compound & space group & case & method & remark & result \\
\hline
AbbA BccB stacking configuration of a parallel InSe bilayer & - & biaxial strain of +1%, stacking sequence read from the bottom up, capital letters denote anions & HSE06 on r2SCAN+rVV10 geometries & not checked against measurements & energy of the top of the valence band measured from the vacuum level on the upper side, at 0.15 of the distance from Γ to K -6.097 eV; contribution of layer 1 from the bottom to the valence band maximum 51 %; contribution of layer 2 from the bottom to the valence band maximum 49 %; E_CBM(Γ) − E_vac (top side) -4.416 eV; layer-resolved CBM weight (layer 1, numbered bottom to top) 48 %; layer-resolved CBM weight (layer 2, numbered bottom to top) 52 % \\
reduced-density amorphous InGaZnO4 (ρ = 4.75 g cm⁻³) & - & hydroxyl's O at interstitial H (charge +1) & LAK on r2SCAN geometries & such values missed their lab check; a learned potential made the glass; some sites aren't minima in HSE06; some sites include a lasting rearrangement of the glass & unsigned ¹⁷O QCC (C_Q), avg. of the 3 O(2 In, 1 Ga) sites 5.37 MHz; unsigned ¹⁷O QCC (C_Q), avg. of the 3 O(2 In, 1 Zn) sites 6.42 MHz; size of the quadrupole coupling C_Q of ¹⁷O (mean over the 3 sites where it's bonded to 3 In) 5.67 MHz; unsigned ¹⁷O QCC (C_Q), avg. of the 3 O(1 In, 1 Ga) sites 6.60 MHz; size of the quadrupole coupling C_Q of ¹⁷O (mean over the 3 sites where it's bonded to 1 In, 1 Ga and 1 Zn) 6.04 MHz; unsigned ¹⁷O QCC (C_Q), avg. of the 7 O(1 In, 2 Zn) sites 5.34 MHz \\
atomic N adsorbed on Ru(0001) precovered with 9.8 CH per nm² & - & 1.02 nm² cell & optB88-vdW//rev-vdW-DF2 & the same calculation in rev-vdW-DF2 missed its lab check on clean surfaces & formation energy referenced to gas-phase NH3 and H2 0.37 eV; change in adsorbate binding energy from the clean surface (positive = weakened, negative = strengthened) 0.74 eV \\
F-terminated amorphous HfO2 (6.7 F nm⁻²) & - & reaction aniline → NHPh* + H* (by N-H scission), 1.19 nm² surface unit cell & rev-vdW-DF2//r2SCAN+rVV10 & r2SCAN+rVV10 missed its lab check on barriers; one patch of a glass that a learned potential made; the slab has a lower form & apparent activation energy relative to the separated reactants -0.10 eV \\
α-cristobalite SiO2(101) surface with 4.9 single silanol groups per nm² & - & C atom (in C3H7O2Si; bonded to 3 H and Si; one of 2 alike) of the adsorbed product of the step O-SiMe2(NMe2)* + HCOOH → O-SiMe2(O2CH)* + HNMe2 (earlier: SiMe2(NMe2)2 binds at O-H and loses NMe2 as HNMe2), coverage 0.61 × 10¹⁴ cm⁻² & PBEsol ΔSCF on r2SCAN+rVV10 geometries & its lab check passed, but had no case like this; the product may have lower forms & C 1s XPS peak position on a binding-energy scale zeroed at the adsorbate-free surface's vacuum level and calibrated with one measured line 290.11 eV \\
amorphous In-Zn mixed oxide with a molar In-to-Zn ratio of 1:2 & - & O atom (bonded to 1 In and 3 Zn; 3.45 Å from the defect) at interstitial H (charge -1; as H on metal; nearest metals Zn at 1.7 Å, Zn at 1.7 Å, Zn at 1.8 Å, Zn at 2.8 Å and In at 3.2 Å) & r²SCAN & not checked against measurements; a learned potential made the glass; it may ionize in a larger cell; usually not the lowest form at this charge; without the cell's charged background, about 0.2 eV higher per unit of positive charge; with the core hole its sign may differ & O 1s binding energy shift in the initial-state approximation, relative to the O mean in the pristine film -0.27 eV; defect-induced initial-state shift in the O 1s binding energy of the same atom -0.09 eV \\
a regular O atom near the interface of amorphous HfO2 on amorphous InGaZnO4 & - & 1.4 Å into the amorphous InGaZnO4 from interface 1, total charge +1, reaction: O-H → H on another O, sought towards the channel's middle & HSE & one path at one site in one model; not checked against measurements & forward reaction barrier 0.46 eV \\
amorphous form of AlOF & - & ligand transfer F* + AlCl(CH3)2 → Cl* + AlF(CH3)2, which hands Cl to a top Al atom (originally bonded to 4 F and 2 O), surface unit cell of 1.39 nm² & r2SCAN+rVV10 & this method missed its lab check on barriers; a higher saddle may lie on the way; a lower path may exist; one site of one small amorphous model; the barrier may be largely the molecule's release from another site; the starting site has a lower form & energy barrier from the adsorbed state 1.73 eV; E_TS relative to the separated reactants 0.01 eV; reverse activation barrier relative to the adsorbed products 2.00 eV; overall barrier height with desorption, max(E_j − E_i) for state j after state i 2.23 eV \\
amorphous 3:1:2 indium-gallium-zinc oxide & - & Ga atom (bonded to 4 O; 3.88 Å from the defect) at an O vacancy (charge +2; the missing O was bonded to 3 In and 1 Ga; nearest metals Ga at 2.2 Å, In at 2.3 Å, In at 2.4 Å, In at 2.5 Å and Zn at 3.2 Å) & LAK on r2SCAN geometries & such values missed their lab check; a learned potential made the glass & ⁷¹Ga QCC (C_Q) 22.4 MHz \\
hydroxylated m-ZrO2(-111) with 4.5 × 10¹⁴ bridging OH/cm² & - & tricarbonyl(trimethylenemethane)ruthenium adsorbed on a full inhibitor layer of (dimethylamino)trimethylsilane (bound by SiMe3(NMe2) + H* → SiC3H9* + C2H7N; 3.0 per nm²), 1.33 nm² surface unit cell & ωB97M-V//r2SCAN+rVV10 & not checked against measurements & adsorption energy for molecular (undissociated) adsorption, negative if favorable -0.50 eV \\
SiC & P63mc & interstitial helium at a (0001) triple Shockley-type stacking fault, (5,3) in Zhdanov notation,, polytype: 4H, Zhdanov order: toward the Si face, charge: 0, reference: same defect at its lowest-energy bulk site & PBEsol on rescaled r2SCAN geometries (VASP) & not checked against measurements & E_site (0.3 Å from the fault midplane toward the anion face, neighbors: 4 Si) 0.540 eV; site energy E_site for a position adjacent to 3 Si and 3 C, offset 2.4 Å from the middle of the fault toward the cation-polar face -0.005 eV \\
gaseous IrBr(CO)2 & - & name: bromodicarbonyliridium & PBE0-D3(BJ)//ωB97X-D3(BJ) & not checked against measurements & vertical ionization potential 9.41 eV; AIE 9.24 eV; vertical electron affinity EA_v 1.68 eV; EA_ad 2.14 eV; negative-ion vertical detachment energy 2.66 eV \\